Computed values

HfO$_{2}$ in the polar orthorhombic Pca2₁ phase with Sr on 6.25% of the cation sublattice, layered by filling adjacent cation planes ⊥ b in turn, and charge-compensating vacancies on 3.12% of O sites (shift-across path via Pbcm (O crosses the cation planes), homogeneous reversal, Hf$_{30}$Sr$_{2}$O$_{62}$ cell, zero stress) was studied in r2SCAN+rVV10 (remark: not checked against measurements), where its energy barrier for polarization reversal equals 200.7 meV per formula unit, its reaction energy of polarization switching, E$_{final}$ − E$_{initial}$, without dopant rearrangement equals -0.1 meV per formula unit and its c-axis spontaneous polarization, half the polarization change on switching equals 64.9 μC/cm2.

An F atom (bonded to 3 Mo of the surface; one of 3 alike) of reacted NF3 (split into N (on Mo) and 3 × F (on Mo)) on uncovered (110) face of molybdenum (coverage = 0.89/nm2) was studied in r2SCAN on r2SCAN+rVV10 geometries (remark: other products may be lower), where its ground-state partial charge on F from Bader analysis equals -0.74 e, its Bader charge on F in the core-hole state, including the charge of the hole equals -0.08 e, its screening electrons gained by the adsorbate with the core hole (Bader count, which overstates charge transfer) equals 0.38 and its highest minus lowest initial-state F 1s core-level shift (CLS) among like atoms equals 0.10 eV.